We ran DFT-r2SCAN on Ag8TiZrSc2 [I4/mmm] and found that its heat of formation is -0.16 eV atom⁻¹. When GaZn3Hf2 [Pmm2] is calculated with DFT-PBEsol, the heat of formation is -0.35 eV atom⁻¹. When Mg2Zn2SSe3 [P3m1] is calculated with SCAN, the heat of formation is -1.12 eV atom⁻¹. We ran PET-OMAD-S (machine-learned potential) on VZnN2 [R-3m] and found that its heat of formation is -0.50 eV atom⁻¹. When In5As2P3 [R3m] is calculated with DFT-PBEsol, the heat of formation is -0.19 eV atom⁻¹. When ZnAu2Sc [P4/mmm] is calculated with DFT (LDA) (remark: doubtful: it includes the strain energy of another functional's geometry), the heat of formation is -0.59 eV atom⁻¹. When In4PSb3 [P3m1] is calculated with r²SCAN+SOC (remark: doubtful: it includes the strain energy of another functional's geometry), the heat of formation is -0.23 eV atom⁻¹. Experimentally, AuIn2 (Fm-3m) has a formation enthalpy of -18 kcal/mol (298.15 K). We ran DFT-PBEsol on AuIn2 [P4/mmm] and found that its heat of formation is -0.13 eV atom⁻¹. When ZrNi4Sn [F-43m] is calculated with RPA@r²SCAN, the heat of formation is -0.38 eV atom⁻¹. We ran PET-OMat-S+D3(BJ) (machine-learned potential) on CdBaPH [P63mc] and found that its heat of formation is -0.62 eV atom⁻¹. We ran r²SCAN+D3(BJ)-ATM on Zn3Hg2MgTe6 [P3m1] and found that its heat of formation is -0.47 eV atom⁻¹. When Cr3VB2 [Fmm2] is calculated with DFT-PBEsol, the heat of formation is -0.47 eV atom⁻¹. We ran DFT (LDA) on PtZnAg2 [P-6m2] and found that its heat of formation is -0.06 eV atom⁻¹. We ran optPBE-vdW on Al2HgSeTe3 [P1] and found that its heat of formation is -0.47 eV atom⁻¹. We ran DFT-HSE06 on TaSi4C5 [P3m1] (remark: doubtful: it includes the strain energy of another functional's geometry) and found that its heat of formation is -0.13 eV atom⁻¹. We ran DFT-PBEsol on SnPb2CdTe4 [P2/m] and found that its heat of formation is -0.32 eV atom⁻¹. When Cu2MgGeTeSe3 [Cm] is calculated with revTPSS (remark: doubtful: it includes the strain energy of another functional's geometry), the heat of formation is -0.38 eV atom⁻¹. When AlIn2ScN4 [I-4] is calculated with MACE-MPA-0 (machine-learned potential), the heat of formation is -0.72 eV atom⁻¹. When Zn2Mg3O5 [R-3m] is calculated with GAM, the heat of formation is -1.79 eV atom⁻¹. We ran r²SCAN+D3(BJ) on Sn3TeSe5 [R3] and found that its heat of formation is -0.38 eV atom⁻¹. When Y2AlSi3 [Imm2] is calculated with DFT-PBEsol, the heat of formation is -0.63 eV atom⁻¹. We ran DFT-r2SCAN on Hf2ZrVN4 [Pmm2] and found that its heat of formation is -1.61 eV atom⁻¹. When AlHfSc [P4/nmm] is calculated with r²SCAN+rVV10, the heat of formation is -0.22 eV atom⁻¹. We ran DFT-PBEsol on CdVO3 [Cmcm] and found that its heat of formation is -1.87 eV atom⁻¹. When ReVP2 [P-3m1] is calculated with DFT-PBEsol, the heat of formation is -0.61 eV atom⁻¹. When Cu4ZrHfSc6 [I4/mmm] is calculated with DFT-PBEsol, the heat of formation is -0.17 eV atom⁻¹. When Mo2NbC2 [R-3m] is calculated with SG4, the heat of formation is -0.34 eV atom⁻¹. When TiZrSe4Br4 [C2] is calculated with r²SCAN+D3(BJ), the heat of formation is -1.27 eV atom⁻¹. We ran r²SCAN+rVV10 on ZnHg2Cd2Se5 [R3m] and found that its heat of formation is -0.52 eV atom⁻¹. We ran DFT-HSE06 on GaBP2 [P-4m2] and found that its heat of formation is -0.25 eV atom⁻¹. When Sc2O [P63mc] is calculated with optB86b-vdW (remark: doubtful: it includes the strain energy of another functional's geometry), the heat of formation is -2.10 eV atom⁻¹. When InYSe3 [R3m] is calculated with rev-vdW-DF2, the heat of formation is -1.23 eV atom⁻¹.